Calculated properties

- ZrMoSe2Te2 (#156): PBEsol DOS within ~0.4 eV of E_F 0.453 states/eV per atom